Compound; Case; Theory; Remark; O 1s XPS shift due to final-state effects, measured from the substrate's own peak [eV]
hydroxylated (0001) surface of wurtzite ZnO with 5.6 bridging OH groups per nm²; "surface O atom (bonded to 2 Zn, and to In of the adsorbate; 0.1 Å above the adsorbate-free surface's top heavy atom) beside the adsorbed product of the step O-InMe(dmp)* + H2O → O-In(OH)(dmp)* + CH4 (earlier: InMe2(dmp) binds at O-H and loses Me as CH4; dmp = 3-dimethylaminopropyl), coverage 0.92 × 10¹⁴ cm⁻²"; r²SCAN ΔSCF on r²SCAN+rVV10 geometries; "its lab check passed, but had no case like this; the slab has an unscreened polarization field; the product may have lower forms"; -0.17